First-principles data

HSE06 ΔSCF on r2SCAN geometries gives an O atom (neighbours Ga at 2.04 Å (which has 5 O), Zn at 2.10 Å (5 O), In at 2.25 Å (5 O), In at 2.29 Å (5 O); 3.76 Å from the defect) at an O vacancy holding one H (charge -1; as H on metal; the missing O was bonded to 2 In and 2 Zn; nearest metals Zn at 1.9 Å, In at 2.0 Å, In at 2.5 Å, Zn at 2.8 Å and In at 3.5 Å) in a-InGaZnO4 (cooling rate 270 K/ps) (remark: not checked against measurements; a learned potential made the glass; metals trap two of the electrons, and in HSE06 such forms are almost never as stable as charge +1; includes a lasting rearrangement of the glass; without the cell's charged background, about 0.2 eV higher per unit of positive charge) a ΔBE(O 1s) relative to the O mean in the defect-free film of -0.68 eV.